First-principles data

At the CCSD(T)//ωB97X-D3(BJ) level, the gas-phase dissociative electron attachment e⁻ + SO2Br2 → SOBr2⁻ + O (remark: not checked against measurements) shows a thermochemical threshold at 0 K of 1.29 eV.
At the HSE06 on r2SCAN geometries level, an O atom (bonded to 2 In, 1 Ga and 1 Zn; 3.61 Å from the defect) at an O vacancy holding one H (charge -1; as H on metal; the missing O was bonded to 2 In and 1 Ga; nearest metals Ga at 1.6 Å, In at 1.9 Å, In at 2.3 Å, In at 3.2 Å and Zn at 3.3 Å) in amorphous indium gallium zinc oxide with an atomic ratio of In:Ga:Zn = 1:2:1 (remark: such values missed their lab check; a learned potential made the glass; metals trap two of the electrons, and in HSE06 such forms are almost never as stable as charge +1) shows a ¹⁷O quadrupole coupling C_Q (eQV_zz/h) of 1.65 MHz.
According to ωB97M-V/SMD//B3LYP-D4, the aqueous cleavage of the Si-N bond of Si(OSiH3)(NH2)2-NHSiH3 (a cluster model of silicon oxynitride) by HF (3 further explicit waters, etchant at 1 mol/L, associative path) (remark: this method missed its lab check; probably overstates the barrier, as another protonated group would leave first; ωB97M-V's Si-N barriers are far below those from measured etch rates) has a gas-phase ΔEel part of the activation Gibbs energy at 25 °C of 102.6 kJ mol⁻¹, a ΔΔG‡_solv (continuum model, 25 °C) of -23.6 kJ mol⁻¹, a ΔZPVE term in ΔG‡ (25 °C) of -7.7 kJ mol⁻¹, a ΔH‡_thermal (25 °C, excl. ZPE) of 0.2 kJ mol⁻¹ and a −TΔS‡ at 25 °C of -3.0 kJ mol⁻¹.
According to r²SCAN, C-doped Σ5 (310)[001] symmetric tilt grain boundary of bcc Mo (lowest-energy site, one solute atom per 0.78 nm²) has a smallest C-Mo spacing around the C solute of 2.20 Å, a q_Bader of the C solute of -1.51 e and a C solute Voronoi volume of 10.3 Å³.
According to scalar-relativistic Hartree-Fock, an isolated pair of neutral Ne and Mg atoms (lowest electronic state found, head-on collision, by centre-of-mass energy) (remark: not checked against measurements) has a minimum internuclear distance at a collision energy of 1000 eV of 0.3269 Å and a minimum internuclear distance at a collision energy of 3000 eV of 0.1947 Å.
At the rev-vdW-DF2 level, Me3SiCl/Ta(110) (clean surface) (coverage 0.81 per nm², reacted: split into SiC3H9 (on Ta) and Cl (on Ta), 1 Si-Cl bond opened) (remark: the same calculation in r2SCAN+rVV10 missed its lab check; other products may be lower) shows an adsorption energy with surface reaction, referenced to the gas-phase molecule (exothermic negative) of -2.51 eV.
According to HSE06 on r2SCAN geometries, an O atom (bonded to 1 In and 2 Ga; 2.90 Å from the defect) at an O vacancy holding two H (charge +2; as one H on metal and a hydroxyl; the missing O was bonded to 2 In and 1 Ga; nearest metals Ga at 1.8 Å, In at 2.1 Å, In at 3.0 Å, Ga at 3.7 Å and Ga at 3.7 Å) in amorphous InGaZnO4 (remark: such values missed their lab check; a learned potential made the glass) has a ¹⁷O quadrupole coupling C_Q (eQV_zz/h) of 4.59 MHz.
At the HSE06+D3(BJ)//r2SCAN+rVV10 level, a supported Mo_4 cluster on a single layer of MoS2 (no reaction with the surface) (remark: the same calculation in r2SCAN+rVV10 missed its lab check; rests on an intact structure that is metastable against reacting with the surface; the flat form isn't level) shows an energy of the heaped or upright form less the flat-lying form of -0.16 eV.